Simulation summary

| formula | symmetry | case | method | average distance d_avg from Co to the 10 nearest atoms [Å] |
|---|---|---|---|---|
| orthorhombic CoNiSi2 | #25 | 1 + 1 superlattice | DFT (PBEsol) | 2.468 |